Simulation summary

Compound & Space group & System & Functional & Remark & Result \\
\hline
CaPd5Ge2 & I4/mmm & (001) surface & RPBE & - & H adsorption energy (RPBE) 0.07 eV \\
L21 InAg₂Y & - & (311) surface & r2SCAN & - & E_vac − E_F 3.81 eV \\
monoclinic AuAsO₄ & C2/c & substitutional Ge on the As site & the study of a defect in DD-RSH-CAM (with r²SCAN's lattice and size correction) & - & donor ionisation energy E_C − E_D calculated with DD-RSH-CAM 5.37 eV; DD-RSH-CAM acceptor transition level of the defect relative to the valence band maximum 2.54 eV; depth of the deepest CTL from the closest band edge (DD-RSH-CAM functional) 2.54 eV \\
trigonal Mg₂CaAs₂ & P-3m1 & (0001) surface & r2SCAN & - & surface energy per unit area 0.71 J/m^2 \\
cubic HeLu₂Hf₂O₇ & Fd-3m & - & r²SCAN+U, at the ground state's structure & - & estimated E_C − E_5d(Ce³⁺) 0.78 eV \\
tetragonal Al₈Ag₇TlS₁₆ & I-4 & - & r2SCAN & - & density 4.02 g/cm^3; decomposition energy (negative if stable) 40 meV atom⁻¹; cohesive energy of the solid 3.95 eV/atom \\
triclinic MoFeO₄ & P-1 & - & r²SCAN+rVV10 & - & modulus of rigidity 34 GPa; Young modulus 90 GPa \\
HgZn2Te3 & Imm2 & - & r²SCAN+rVV10 & - & mean atomic volume 30.1 Å³/atom \\
rhombohedral Bi₂Te₃ & R-3m & - & r²SCANh & - & net spin moment 0.00 μB/atom \\
triclinic VLa₃Si₆O₁₈ & P1 & - & r2SCAN & the magnetic order is undecided & largest atomic magnetic moment 1.54 μ_B; magnetic polarization J 0.06 T; energy of the lowest non-ferromagnetic order relative to the ferromagnetic state 0.0 meV per magnetic atom \\
hexagonal In₃Pt₂Y₃ & P-62m & (11-21) surface & r2SCAN & on the YPt side of (11−21), with the saddle 0.66 eV below the gas & energy barrier for dissociating gaseous H₂S on the surface (r²SCAN) 0.00 eV \\
orthorhombic In₃AsS₂ & Immm & - & r²SCANh & - & density 5.99 g/cm^3 \\
orthorhombic PbAuPd & Cmcm & (130) surface & the study of adsorption in HSE06+D4 (starting from r²SCAN's structures) & - & adsorption energy of carbon from HSE06 with the D4 dispersion correction 4.437 eV; adsorption energy E_ads of CH₃ calculated using HSE06 with the D4 dispersion correction 1.05 eV; E_ads(C) − E_ads(CH₃) (HSE06+D4) 3.38 eV \\
orthorhombic TlCu₂Th₂ & Cmmm & (041) surface & r2SCAN & - & E_vac − E_F 3.22 eV \\
orthorhombic Y₄Sb₃Se & Cmmm & (201) surface & r2SCAN & - & surface energy per unit area 0.55 J/m^2 \\
cubic Al₆Cd₄O₁₂Te & I-43m & (210) surface, against: InP & band alignment (HSE06, as a correction to r²SCAN+rVV10) & - & E_CBM − E_CBM(InP) at the HSE06 level 0.49 eV; HSE06 VBO for holes coming from InP 2.01 eV; lower of the HSE06 electron and hole injection barriers from InP 0.49 eV \\
tetragonal Al₃BeIr₄ & P4/mmm & - & r2SCAN & 60% if the elements aren't told apart & relative area of the most exposed facet family in the Wulff construction 32 % \\
monoclinic WLa₂SrO₇ & P2₁/c & - & r2SCAN & - & net spin moment 0.00 μB/atom \\
monoclinic ScLuSiO₅ & C2/c & - & HSE06 & - & calculated band gap 6.25 eV \\
MgNiGe2O6 & C2/c & (130) surface & r²SCAN+U & - & surface energy per unit area 1.11 J/m^2 \\
orthorhombic AlIn₂P₃ & Imm2 & - & HSE06 & - & mean atomic volume 23.8 Å³/atom \\
cubic Au₂MgTh & Fm-3m & - & r2SCAN & - & mean atomic volume 22.4 Å³/atom \\
monoclinic V₅ZrC₆ & C2/m & - & r2SCAN & - & mean atomic volume 9.6 Å³/atom \\
orthorhombic Zn₃Rb₂S₄ & Ibam & (112) surface & r2SCAN & - & surface energy per unit area 0.36 J/m^2 \\